First-principles data

* hexagonal LiAcCrH6 in P-6m2: r²SCAN Cr–H nearest-neighbor distance 1.72 Å, Li–H nearest-neighbor distance 1.85 Å, Ac–H nearest-neighbor distance 2.65 Å
* tetragonal CaSi3 in I4/mmm: r²SCAN N_3d(EF) of Ca in states/(eV·Ca atom) 0.20, N_3p(EF) of Si in states/(eV·Si atom) 0.24
* BaCu9Ge4 in I4/mcm: r²SCAN minimum Cu–Cu interatomic distance 2.50 Å, Cu–Ge nearest-neighbor distance 2.50 Å, Ba–Ge nearest-neighbor distance 3.42 Å
* α-SrCN2: r2SCAN shifted to the HSE06 gap threshold energy for direct absorption of 1 per micrometer 5.74 eV, calculated optical absorption onset relative to Eg 0.90 eV, threshold energy for direct absorption of 10 per micrometer 6.04 eV, 589 nm absorption coefficient due to k-conserving transitions 0.00 per μm, ideal solar cell efficiency for a 0.5 μm thick absorber with direct absorption only 0.0 %
* Sr4Pt3Zn in Pmm2: r²SCAN cell volume per atom 27.5 Å³ per atom
* Ti2PdPt3 in Cmmm: r²SCAN logarithmic derivative of the magnetic moment with respect to volume 0.57, bulk modulus 223 GPa
* orthorhombic CuNiPt2O6 in Cmmm: r2SCAN+U absolute value of eQV_zz/h at the nickel nucleus 67.9 MHz, position of the highest-frequency peak in the nickel NQR spectrum 34.0 MHz
* monoclinic C17H20N2 in P21: r2SCAN+rVV10 effective mass of electrons 18.00 m0
* Y(ClO4)3 in P63/m: r²SCAN compression modulus 35 GPa
* Ta4WRh in P4/mmm: r²SCAN tantalum 5d occupation number per atom 3.9, occupied Ta 5d band center relative to the Fermi level -2.45 eV, tungsten 5d occupation number per atom 5.0, occupied W 5d band center relative to the Fermi level -2.18 eV, rhodium 4d occupation number per atom 8.2, occupied Rh 4d band center relative to the Fermi level -3.68 eV
* YPtZn2Ga in Imm2: r²SCAN cell volume per atom 18.1 Å³ per atom
* Sc5Ni2Ge in I4/mcm: r²SCAN average Sc Bader charge 1.34 e, average Ni Bader charge -2.05 e, average Ge Bader charge -2.42 e